DD-PBE0 on HSE06 geometries gives carbon-site fluorine neighboring carbon-site nitrogen (FC–NC) in 4H-SiC (P6₃mc) (4H polytype, charge -1, spin 1/2, on the hexagonal site of C and the quasi-cubic site of C, about C1 symmetry, nucleus: C with 4 Si at 1.87 to 1.93 Å, 4.71 Å from the atom with the most spin) a carbon-13 contact hyperfine coupling of 36.0 MHz, a ¹³C anisotropic hyperfine parameter b (A∥ = a + 2b) of 3.62 MHz and a Voronoi spin population of the atom of 0.046 electrons.